DFT results

According to optB88-vdW//r²SCAN+rVV10, tricarbonyl(2,3-dimethylbutadiene)ruthenium adsorbed on a full inhibitor layer of (dimethylamino)trimethylsilane (bound by SiMe3(NMe2) + H* → SiC3H9* + C2H7N; 0.7 per nm²) on methylated amorphous SiO2 with 2.8 Si-CH3/nm² and 1.4 OH/nm² (model of SiOCH) (1.45 nm² periodic slab model) (remark: not checked against measurements; one patch of a glass that a learned potential made; the slab may have a lower form) has an E_ads of the molecule (negative = bound) of -0.79 eV.

At the HSE06-D3(BJ)//r²SCAN+rVV10 level, WF6 adsorbed on a full inhibitor layer of acetic acid (bound by AcOH + OH* → C2H3O2* + H2O; 5.4 per nm²) on amorphous Al2O3 with 7.2 OH per 100 Å² of surface (1.11 nm² periodic slab model) (remark: not checked against measurements; one patch of a glass that a learned potential made; the reference layer relaxed to a lower form; the slab has a lower form) shows an E_ads of the molecule (negative = bound) of -0.46 eV.

At the optB88-vdW//r²SCAN+rVV10 level, methoxytrimethylsilane adsorbed on a-Si3N4 surface bearing 4.3 NH2 groups and 4.3 NH groups per nm² (1.16 nm² periodic slab model) (remark: not checked against measurements; one patch of a glass that a learned potential made; the slab has a lower form) shows an E_ads of the molecule (negative = bound) of -0.84 eV.

At the r²SCAN+rVV10 level, bis(cyclopentadienyl)ruthenium adsorbed on a full inhibitor layer of acetic acid (bound by AcOH → C2H3O2* + ½ H2; 5.6 per nm²), less one molecule per cell, on clean TiN(100) (1.78 nm² periodic slab model) (remark: not checked against measurements) shows an E_ads of the molecule (negative = bound) of -1.12 eV.

At the RPBE//r²SCAN+rVV10 level, thiophene adsorbed on clean Ru(0001) surface (1.01 nm² periodic slab model) (remark: not checked against measurements) shows an E_ads of the molecule (negative = bound) of -1.05 eV.

According to rev-vdW-DF2//r²SCAN+rVV10, tetrakis(dimethylamido)molybdenum adsorbed on a full inhibitor layer of acetic acid (bound by AcOH → C2H3O* + O* + ½ H2; 3.9 per nm²), less one molecule per cell, on clean Mo(110) surface (1.54 nm² periodic slab model) (remark: not checked against measurements; its electronic state is in doubt; the adsorbed precursor is ionized, so this holds only at about one per cell) has an E_ads of the molecule (negative = bound) of -1.44 eV.

At the rev-vdW-DF2//r²SCAN+rVV10 level, dichlorobis(cyclopentadienyl)hafnium adsorbed on a full inhibitor layer of (dimethylamino)trimethylsilane (bound by SiMe3(NMe2) → SiC5H14N* + ½ H2; 2.0 per nm²) on clean W(110) surface (1.48 nm² periodic slab model) (remark: not checked against measurements) shows an E_ads of the molecule (negative = bound) of -0.50 eV.

According to rev-vdW-DF2//r²SCAN+rVV10, MoO2Cl2 adsorbed on a full inhibitor layer of butylphosphonic acid (bound by BuPO3H2 + OH* → PC4H10O3* + H2O; 3.4 per nm²) on amorphous TiO2 with 4.1 OH per 100 Å² of surface (1.46 nm² periodic slab model) (remark: not checked against measurements; one patch of a glass that a learned potential made) has an E_ads of the molecule (negative = bound) of -0.52 eV.

At the rev-vdW-DF2//r²SCAN+rVV10 level, butanethiol adsorbed on amorphous HfO2 surface with 6.7 F atoms per nm² (1.19 nm² periodic slab model) (remark: not checked against measurements; includes a rearrangement of the surface; one patch of a glass that a learned potential made; the slab has a lower form) shows an E_ads of the molecule (negative = bound) of -1.18 eV.

According to r²SCAN+rVV10, tricarbonyl(trimethylenemethane)ruthenium adsorbed on a full inhibitor layer of (dimethylamino)trimethylsilane (bound by SiMe3(NMe2) + H* → SiC3H9* + C2H7N; 3.0 per nm²), less one molecule per cell, on monoclinic ZrO2(-111), hydroxylated (4.5 bridging OH per nm²) (1.33 nm² periodic slab model) (remark: not checked against measurements) has an E_ads of the molecule (negative = bound) of -0.81 eV.

According to HSE06-D3(BJ)//r²SCAN+rVV10, MoOCl4 adsorbed on 4H-SiC(0001) with 1 ML of H (one atop each surface Si) (0.98 nm² periodic slab model) (remark: not checked against measurements; an electron probably moves on adsorption; on the hexagonally stacked one of this polytype's two terraces) has an E_ads of the molecule (negative = bound) of -0.65 eV.

At the rev-vdW-DF2//r²SCAN+rVV10 level, bis(tert-butylimido)bis(dimethylamido)molybdenum adsorbed on bare C54 TiSi2(001) surface (1.57 nm² periodic slab model) (remark: not checked against measurements; includes a rearrangement of the surface; the adsorbed molecule has a nearly broken bond; the slab has a lower form) shows an E_ads of the molecule (negative = bound) of -3.39 eV.

At the optB88-vdW//r²SCAN+rVV10 level, H2 adsorbed on θ-TaN(0001), with a full layer of NH in the places of the next N (0.89 nm² periodic slab model) (remark: not checked against measurements; its electronic state is in doubt) shows an E_ads of the molecule (negative = bound) of -0.07 eV.

At the rev-vdW-DF2//r²SCAN+rVV10 level, tricarbonyl(trimethylenemethane)ruthenium adsorbed on a full inhibitor layer of acetylacetone (enol) (bound by Hacac + OH* → C5H7O2* + H2O; 2.8 per nm²) on Cu2O(100) with 5.6 bridging OH per nm² (a model of copper's native oxide) (1.43 nm² cell) (remark: not checked against measurements) shows an E_ads of the molecule (negative = bound) of -0.35 eV.

At the rev-vdW-DF2//r²SCAN+rVV10 level, bis(ethylcyclopentadienyl)ruthenium adsorbed on a full inhibitor layer of benzenethiol (bound by PhSH → C6H5S* + ½ H2; 5.4 per nm²) on bare Cu(111) (1.48 nm² cell) (remark: not checked against measurements) shows an E_ads of the molecule (negative = bound) of -0.57 eV.

According to optB88-vdW//r²SCAN+rVV10, HfCl4 adsorbed on a full inhibitor layer of butanethiol (bound by BuSH + OH* → C4H9S* + H2O; 4.1 per nm²) on amorphous MoO3 with 4.1 OH per nm² (a model of molybdenum's native oxide) (1.46 nm² cell) (remark: not checked against measurements; includes a rearrangement of the surface; one patch of a glass that a learned potential made) has an E_ads of the molecule (negative = bound) of -0.68 eV.

At the optB88-vdW//r²SCAN+rVV10 level, tricarbonyl(2,3-dimethylbutadiene)ruthenium adsorbed on (0001) surface of wurtzite CoO bearing 5.7 bridging OH groups per square nanometre, representing cobalt native oxide (1.40 nm² periodic slab model) (remark: not checked against measurements; this method nearly closes the oxide's gap) shows an E_ads of the molecule (negative = bound) of -0.76 eV.

At the RPBE//r²SCAN+rVV10 level, pyridine adsorbed on clean Pt(111) surface (1.07 nm² periodic slab model) (remark: not checked against measurements; its electronic state is in doubt) shows an E_ads of the molecule (negative = bound) of 0.18 eV.